DFT results

According to PBEsol ΔSCF on r2SCAN+rVV10 geometries, a surface W atom (bonded to H and 10 W; level with the adsorbate-free surface's top heavy atom; one of 3 alike) beside reacted HF (split into F (on W) and H (on W)) on pristine W(110) (coverage 0.88 per nm²) (remark: its lab check passed, but had no case like this; other products may be lower) has a core-level W 4f7/2 binding energy (from the Fermi level, calibrated to one measured line) of 31.22 eV and a core-level W 4f7/2 binding-energy shift (relative to the substrate's own line) of -0.17 eV.